DFT results

When the Ba-Ni-Cu compound BaNi2Cu (R-3m) is calculated with DFT-r2SCAN, the abs(C_Q) for Ni is 11.9 MHz, the highest ν_NQR(Ni) is 5.97 MHz, the V_zz(Cu) is 5.08 ×10²¹ V/m², the EFG asymmetry parameter η at the Cu site is 0.00, the abs(C_Q) for Cu is 27.0 MHz and the highest ν_NQR(Cu) is 13.5 MHz.

When Na3CaB5O10 (P-1) is calculated with DFT-r2SCAN, the V_zz(Ca) is 2.57 ×10²¹ V/m², the EFG asymmetry parameter η at the Ca site is 0.84, the abs(C_Q) for Ca is 2.54 MHz and the highest ν_NQR(Ca) is 0.502 MHz.

We ran DFT-r2SCAN on Yb5Ag3 (I4/mcm) and found that its Bader partial charge averaged over Yb sites is 1.04 e and its Bader partial charge averaged over Ag sites is -1.73 e.

We ran r²SCAN+U on Li2NiMn(PO4)2 (P2_1/m) and found that its volume per atom is 10.3 Å³/atom.

We ran r²SCAN + spin-orbit coupling on manganese nickel phosphide (Mn2Ni3P) (R-3m) and found that its magneto-crystalline anisotropy energy density K_MCA is -0.73 MJ/m³ and its E_MCA is -0.16 meV per magnetic atom.

We ran r²SCAN+rVV10 on C13H17NO (P2_1) and found that its abs(C_Q) for N is 3.50 MHz and its highest ν_NQR(N) is 2.82 MHz.

We ran r²SCAN+rVV10 on AlVTe2O8 (P2_1/c) and found that its hole DOS mass m_dh is 11 m_0, its 300 K effective density of valence-band states N_V is 8.7e+20 per cm³ and its energy separation ΔE to the next valence band is 0.00 eV.

We ran r²SCAN shifted to the HSE06 gap on CsV2AsO8 (P-3) and found that its ordinary index n_o at 589 nm (E ⊥ c) is 1.91 and its c-axis refractive index at 589 nm is 1.98.

When the V-Co compound V10Co (C2/m) is calculated with DFT-r2SCAN, the density ρ is 6.65 g/cm3.

When sodium calcium osmium oxide (Na2CaOsO6) (P2_1/c) is calculated with DFT-r2SCAN, the shortest Os–O bond length is 1.84 Å, the shortest Ca–O bond length is 2.28 Å and the shortest Na–O bond length is 2.35 Å.

We ran DFT-r2SCAN on the Ag-Ga-Al compound AgGaAl14 (Amm2) and found that its per-atom electron population of the occupied Ag(4d) states is 9.7, its E_F-referenced center of mass of the occupied Ag 4d partial DOS is -6.10 eV, its per-atom electron population of the occupied Ga(4s) states is 1.2, its E_F-referenced center of mass of the occupied Ga 4s partial DOS is -6.01 eV, its per-atom electron population of the occupied Ga(4p) states is 2.2 and its E_F-referenced center of mass of the occupied Ga 4p partial DOS is -4.41 eV.

When strontium calcium copper oxide (SrCaCuO3) (Imm2) is calculated with DFT-r2SCAN, the G is 64.3 GPa, the elastic modulus (E) is 163 GPa, the Poisson's ratio (μ) is 0.26, the density ρ is 4.92 g/cm3, the bulk modulus (K) is 112 GPa and the elastic anisotropy (universal index) is 0.51.